the gas-phase ligand exchange Pt(CH3)3Cp + AlH3 → PtH(CH3)2Cp + AlH2(CH3) was studied in ωB97X-D3(BJ), where its length of the newly formed Pt–H bond in the first product equals 1.54 Å, its Mayer bond order of the new Pt-H bond in the first product equals 0.86, its Hirshfeld charge of Pt in the first product equals 0.42 e, its d(Al–C) of the new bond in the second product equals 1.95 Å, its Mayer bond order of the second product's new aluminum–carbon bond equals 1.07 and its Hirshfeld charge on Al in the second product equals 0.52 e.